(010) intermetallic SrInSn4 surface [Immm, No. 71], 10.5 Å thick layer by r²SCAN -> work function 4.02 eV
ScSbSe, (110) film, about 11 Å thick (on the ordered crystal's own axes) by r²SCAN -> work function 3.66 eV
K2Cu3Ge5O14 [P-1], Pb substituting for Ge (site 3 of 3), 1 in 5 by r²SCAN -> net spin moment of the cell 3 μB, largest spin moment on one atom 0.684 μB
intermetallic WMo2Ru5 [Fmm2, No. 42], neutral Ru-on-Mo antisite defect (Ru_Mo), relative to the pure elements, supercell of 32 atoms by r²SCAN -> formation energy -0.18 eV